Calculated properties

Compound & Symmetry & Theory & Elastic tensor component C$_{13}$ [GPa] & Elastic tensor component C$_{33}$ [GPa] & Elastic tensor component C$_{44}$ [GPa] & Maximum local spin moment [Bohr magnetons] & Poisson's ratio (Hill) & Polycrystalline longitudinal sound velocity [km s⁻¹] \\
\hline
tetragonal Pt$_3$Ni$_2$In & P4/mmm, #123 & GGA-PBEsol & 208.5 & 232.6 & 89.84 & 0.616 & 0.393 & 4.233 \\